ordered Cd$_{0.5}$Zn$_{0.5}$S (P$\bar{4}$m2), $\mathrm{Au_{Cd}}$, -1.5% biaxial strain in the (001) plane, 1/8 doping | PBE | calculated largest E$_{g}$ near the Fermi energy 0.967 eV | calculated E$_{gap}$ (HOMO-LUMO) 0.000 eV
ordered InP$_{0.5}$Sb$_{0.5}$ (P3m1), neutral $\mathrm{v_{In}}$ (next to 1 P and 3 Sb), 36-atom simulation cell, with respect to the elemental phases | PBEsol | defect formation enthalpy ΔH$_{f}$ 1.61 eV
ordered Sn$_{0.0625}$Ge$_{0.0625}$Si$_{0.875}$ (Amm2) | PET-MAD-S 1.6 (machine-learned potential) | formation energy from the elements 0.04 eV/atom
CoNi (R$\bar{3}$m), (10$\bar{1}$0) facet, 4.9 Å thick layer | PBEsol | total magnetic moment per atom 1.27 μB per atom